Computed values

According to MS2, ordered Sn<sub>0.5</sub>Ge<sub>0.5</sub> [R-3m] (biaxially strained by -4.5% in the (11-20) plane, cell otherwise fixed) has an average DOS within approximately ±0.2 eV of the Fermi level of 0.162 states/eV per atom and an avg. Fermi velocity v<sub>F</sub> of 4.642 10⁵ m/s.

According to AM05, a two-dimensional (2D) nanosheet of NbSe<sub>2</sub> has an average DOS within approximately ±0.2 eV of the Fermi level of 0.905 states/eV per atom.